First-principles data

At the r²SCAN level, Co migration by the vacancy mechanism in NiSi (Pnma) (on Ni's site, paired with a vacancy of Ni, axes b < a < c) shows a Bader charge on Co in the most stable configuration of -0.83 e, a magnetic moment of the cobalt atom in the minimum-energy configuration of 0.0 Bohr magnetons, a ΔV_rel (ground state) of -5.4 Å^3, a nearest cobalt-silicon separation in the lowest-energy state of 2.24 Å and a nearest cobalt-nickel separation in the lowest-energy state of 2.63 Å.
According to HSE06 ΔSCF on r²SCAN+rVV10 geometries, a surface In atom (bonded to 4 O, and to F of the adsorbate; 1.2 Å below the adsorbate-free surface's top heavy atom) beside reacted ClF3 (split into ClF2 (on In and O) and F (on Zn)) on clean amorphous InGaZnO4 surface (at a coverage of 0.86/nm²) (remark: its lab check passed, but had no case like this; one small patch, and a learned potential made the glass; its calibration, in a metal, may not carry over; other products may be lower) has an In 3d5/2 core ionization energy (relative to the vacuum level of the surface with no adsorbate, calibrated using one experimental peak) of 451.29 eV.
According to r²SCAN+rVV10, isolated Pt atom on substrate-free 1T-HfS2 single layer with a cross-layer S vacancy pair on nearest-neighbour top and bottom sites (remark: this method missed its lab check) has an E_sheet + E_free atom − E_sheet+atom at the most stable site of 7.62 eV, an energy at the penetration transition state, referenced to the free atom of -6.17 eV, a lowest-energy-site energy with respect to bulk platinum of -1.51 eV, an energy change on moving one Pt atom from the bulk to the transition state for crossing the sheet of -0.06 eV, an energy relative to an adatom on the pristine sheet at its deepest site of -2.99 eV and a saddle-point energy for permeation through the sheet, relative to an adatom on the pristine sheet of -1.54 eV.
At the HISS level, a Ge•(Si₂Ge) dangling bond near the relaxed Si0.75Ge0.25(001)/SiO2 boundary (0.9 Å into the Si0.75Ge0.25 from interface 1, total charge +1, reaction: Ge-H + H in a bond of the channel → bare Ge + H2) (remark: one path at one site in one model; the same calculation in HSE06 missed its lab check) shows a forward reaction barrier of 1.35 eV, a back-reaction barrier, Eb,rev of 0.58 eV and an energy difference between final and initial states, E_f − Ei of 0.77 eV.
According to r²SCAN+rVV10, the ligand transfer F* + AlCl(CH3)2 → CH3* + AlFCl(CH3), which hands CH3 to a top Al atom (originally bonded to 3 O and 3 F) on fluorinated α-Al2O3(0001), with 15.3 F per nm² (1.37 nm² cell) (remark: not checked against measurements; a surface atom is also pulled from its site) has an energy of the adsorbed product state with respect to the separated reactants of 0.56 eV.
According to PBEsol, the band of the Si-O stretch of OH bonded to Si (mixed with the motion of the slab's own bonds; bend of OH bonded to Si; one mode per cell) at the reacting site before the step O-HfCl3* + H2S → O-HfCl2(SH)* + HCl (earlier: HfCl4 binds at O-H and loses Cl as HCl) on α-cristobalite SiO2(101) with 4.9 single silanols per nm² (1.6 nm² cell) (remark: not checked against measurements; rough, from few k-points) has a total in-plane IR intensity per cell (both components added) of 37 km/mol.
At the PBEsol on rescaled r²SCAN geometries level, O at a vacancy trap on the N sublattice of cubic hafnium nitride (HfN) (No. 225) (nearest neighbors of O: 6 Hf) (remark: not checked against measurements) shows a vacancy trapping energy of interstitial oxygen neglecting zero-point energy (positive when trapping is favorable) of 3.94 eV and a vacancy trap binding energy for the oxygen interstitial (attraction positive, r2SCAN ZPVE included) of 4.01 eV.
At the r²SCAN+rVV10 level, hexagonal boron nitride (BN) (No. 194) (layered hexagonal structure, in tension along [0001], other stresses relaxed) shows a B-N bond length (most elongated bond of this type) under a tensile strain of 12.5% of 1.443 Å, a B-N bond length (most elongated bond of this type) under a tensile strain of 15% of 1.443 Å, a B-N bond length (most elongated bond of this type) under a tensile strain of 17.5% of 1.443 Å and a B-N bond length (most elongated bond of this type) under a tensile strain of 20% of 1.443 Å.
According to r²SCAN, Pb on Pt's site at the top of the slip by 1/6[11-2] on (111) in Pt (Fm-3m) has a Bader charge of Pb at the site nearest the fault plane of 0.94 e, a nearest-neighbour distance of Pb at the site closest to the fault plane of 2.815 Å, a net atomic charge of Pb from Bader analysis, far from the fault of 0.97 e, a Pb nearest-neighbour distance far from the fault plane of 2.819 Å and a relaxation volume Ω_rel in the bulk-like region distant from the fault of 6.8 Å^3.
According to RPBE, Mg at the fcc Al Σ5 (310)[001] symmetric tilt GB (Γ = 1/1.01 atoms/nm²) (remark: only its sign in r2SCAN was checked against measurements) has a Rice-Wang change in cleavage work per impurity atom (negative when embrittling), impurity left in place on cleavage of 0.19 eV.
At the PBEsol level, La-doped, O-deficient tetragonal HfO2 (P42/nmc) with La on 6.25% of cation sites and compensating vacancies on 1.56% of O sites (in-plane lattice fixed to the polar phase's (111) plane at +2% biaxial strain, most stable orientation of this phase, one Hf30La2O63 special quasirandom structure) (remark: the same calculation in r2SCAN+rVV10 missed its lab check; the tetragonal cell is distorted, and is tetragonal only on average) shows an average clamped static dielectric constant of 30.0, a clamped out-of-plane static dielectric constant, with the fourfold axis tilted about 55° from the normal of 24.9, a smallest principal static relative permittivity, strain-clamped of 22.7, an intermediate principal static dielectric constant at constant strain of 28.8 and a highest principal static relative permittivity at constant strain of 38.5.
According to r²SCAN ΔSCF on r²SCAN+rVV10 geometries, an O atom (in C12H27HfO3; bonded to C and Hf, and to Hf of the surface; one of 2 alike) of the adsorbed product of the step O-H* + Hf(OtBu)4 → O-Hf(OtBu)3* + tBuOH on HfO2(-111) (monoclinic, hydroxylated, 2.3 terminal OH nm⁻² + 2.3 bridging OH nm⁻²) (at a coverage of 0.76/nm²) (remark: not checked against measurements; the product may have lower forms) has a core-level O 1s binding-energy shift (relative to O bonded to C and Hf in gaseous Hf(OtBu)4) of 0.28 eV, an initial-state part of the O 1s shift (relative to O bonded to C and Hf in gaseous Hf(OtBu)4) of 1.38 eV and a final-state (screening) part of the O 1s shift (relative to O bonded to C and Hf in gaseous Hf(OtBu)4) of -1.10 eV.